First-principles data

When triclinic AgGaCr₂O₈·2H₂O (P-1) is calculated with r²SCAN shifted to the HSE06 gap, the refractive index (589 nm, 35° from c) is 2.18, the refractive index for 589 nm light polarised at an angle of 34° to the a-axis is 2.24 and the refractive index at 589 nm for light polarized at 49° to b is 2.35. We ran r²SCAN+rVV10 shifted to the HSE06 gap on triclinic C₃H₇N₅O₆ (P-1) and found that its refractive index (589 nm, 43° from c) is 1.42, its refractive index for 589 nm light polarised at an angle of 37° to the a-axis is 1.80 and its refractive index at 589 nm for light polarized at 27° to b is 1.86.